BaSrGe in Pnma by r2SCAN meta-GGA -> average volume per atom 36.5 Å3/atom